{"compound": "MnNbO4", "space_group": "I-4m2, no. 119", "method": "r2SCAN+U", "imaginary part of the interband dielectric function at 0.5 eV": 0.02, "imaginary part of the interband dielectric function at 0.75 eV": 0.93, "imaginary part of the interband dielectric function at 1 eV": 3.3, "imaginary part of the interband dielectric function at 1.25 eV": 4.0, "imaginary part of the interband dielectric function at 1.5 eV": 3.4, "imaginary part of the interband dielectric function at 2 eV": 2.2}